Calculated properties

Crystal, Symmetry, Case, Method, Remark, Surface energy σ [J/m^2]
ZrTe2S(101) surface, #11, -, r2SCAN+D4, perhaps lowered by a distortion, 0.20
Mo2TcGe(100) surface, #131, -, PBEsol, -, 2.37
NaLa2BiSeS, P-3m1, (01-14) surface, r2SCAN+rVV10, -, 0.54
Sc3Os3BeGe2(10-11) surface, #189, -, r2SCAN, -, 2.11
AgCuGa2O4(20-21) surface, #187, -, r2SCAN, may be polar, 1.07
HfTa2Sb, P42/mmc, (101) surface, r2SCAN, -, 1.62
Ge2As2S7(111) surface, #43, -, r2SCAN, -, 0.13
Zr6WRe2, Cmcm, (131) surface, r2SCAN, -, 2.03
Nb19Ge5, P2/m, (001) surface, r2SCAN, -, 2.16
rutile NbO2(100) surface, -, -, r2SCAN, -, 1.18
columbite-type NiV2O6(011) surface, -, -, r2SCAN+U, -, 0.83
Mg2Sc3AlS8, R-3m, (01-12) surface, r2SCAN, -, 0.61
HfTa3O6(21-34) surface, #148, -, r2SCAN, -, 1.59
Sc2Zr8Ir9AuSb10, Cm, (010) surface, r2SCAN+rVV10, -, 1.98
RbBaYWO6(111) surface, #131, -, r2SCAN, -, 1.20
RuRhAl2, Fm-3m, (110) surface, PBEsol, -, 2.52